First-principles data

compound	symmetry	case	functional	result
orthorhombic ordered Mg0.5Zn0.5O	Pmc21	Re-on-Zn substitution (Re_Zn), ordered alloy	r²SCAN	nearest-neighbour distance d_NN of Re (neighbour: O), charge +4 1.78 Å; off-centre displacement of the Re atom at charge +4 0.27 Å; nearest-neighbour distance d_NN of Re (neighbour: O), charge +3 1.86 Å; off-centre displacement of the Re atom at charge +3 0.29 Å; nearest-neighbour distance d_NN of Re (neighbour: O), charge +2 1.90 Å; off-centre displacement of the Re atom at charge +2 0.35 Å
ordered Hf0.5Zr0.5O2	P21	Re-on-Hf substitution (Re_Hf), ordered alloy	DD-RSH-CAM	nearest-neighbour distance d_NN of Re (neighbour: O), charge -5 2.03 Å; off-centre displacement of the Re atom at charge -5 0.99 Å
rhombohedral O6 Pb2 Ti1 Zr1	R3m	Re-on-Zr substitution (Re_Zr)	HSE06	nearest-neighbour distance d_NN of Re (neighbour: O), charge +3 1.78 Å; off-centre displacement of the Re atom at charge +3 0.17 Å; nearest-neighbour distance d_NN of Re (neighbour: O), charge +2 1.76 Å; off-centre displacement of the Re atom at charge +2 0.15 Å; nearest-neighbour distance d_NN of Re (neighbour: O), charge +1 1.85 Å; off-centre displacement of the Re atom at charge +1 0.14 Å
yttrium aluminum garnet (Y3Al5O12)	-	Re-on-Y substitution (Re_Y)	r²SCAN	nearest-neighbour distance d_NN of Re (neighbour: O), charge +4 2.02 Å; off-centre displacement of the Re atom at charge +4 0.01 Å; nearest-neighbour distance d_NN of Re (neighbour: O), charge +3 2.05 Å; off-centre displacement of the Re atom at charge +3 0.00 Å; nearest-neighbour distance d_NN of Re (neighbour: O), charge -1 2.04 Å; off-centre displacement of the Re atom at charge -1 0.82 Å
α-Ga2O3	R-3c	Re on Ga's site	HSE06	nearest-neighbour distance d_NN of Re (neighbour: O), charge +4 1.78 Å; off-centre displacement of the Re atom at charge +4 0.11 Å; nearest-neighbour distance d_NN of Re (neighbour: O), charge +3 1.77 Å; off-centre displacement of the Re atom at charge +3 0.10 Å; nearest-neighbour distance d_NN of Re (neighbour: O), charge +2 1.87 Å; off-centre displacement of the Re atom at charge +2 0.10 Å
trigonal LiNbO3	-	Re-on-Li substitution (Re_Li)	HSE06	nearest-neighbour distance d_NN of Re (neighbour: O), charge +3 2.02 Å; off-centre displacement of the Re atom at charge +3 0.18 Å; nearest-neighbour distance d_NN of Re (neighbour: O), charge +2 2.04 Å; off-centre displacement of the Re atom at charge +2 0.37 Å; nearest-neighbour distance d_NN of Re (neighbour: O), charge 0 2.09 Å; off-centre displacement of the Re atom at charge 0 0.43 Å